K2MgRuH6 (P-3m1) | hybrid DFT (HSE06) | theoretical electronic band gap 3.59 eV